Computed values

Mg2CdHgTe4(010) (space group Cm), 9.3 Å film
functional: GGA-PBE
specific surface energy: 0.22 J/m2

aluminum nitride(11-20), 9.3 Å film
functional: LDA
specific surface energy: 2.60 J/m2

wurtzite magnesium telluride(11-20), 16.0 Å film
functional: MACE-MPA-0 (machine-learned potential)
specific surface energy: 0.29 J/m2

ScGaAl2P4(110) (space group P4/mmm), 7.7 Å film
functional: WC
remark: doubtful: it includes the strain energy of another functional's geometry
specific surface energy: 0.71 J/m2